{"formula": "cubic BaNbO3", "xc": "OFR2", "formation energy [eV per atom]": -3.01}
{"formula": "NiCu2Pt", "sg": "P4/mmm", "xc": "DFT-PBEsol", "formation energy [eV per atom]": -0.06}